formula & symmetry & theory & ΔE$_{f}$ [eV atom⁻¹] & experimental value \\
\hline
Nd3S4 & I-43d & r²SCAN & -2.34 & formation enthalpy = -388 kcal/mol (298 K) \\
trigonal Ba$_{6}$CuAg & P$\bar{3}$1c, trigonal & r²SCAN & -0.03 & - \\
YTiSbO6 & Pna21 & HSE06 & -2.72 & - \\
rhombohedral Bi$_{2}$GeS$_{4}$ & R$\bar{3}$m, rhombohedral & rev-vdW-DF2 & -0.36 & - \\
rhombohedral K$_{2}$AuGa & R3m, rhombohedral & rev-vdW-DF2 & -0.23 & - \\
BaRhIn3Sn & Pmma & r²SCAN & -0.52 & - \\
PbCuAsO4 & P-1 & r2SCAN+U+rVV10 & -1.31 & - \\
monoclinic lithium orthotantalate & P2/c, monoclinic & r2SCANh & -2.72 & - \\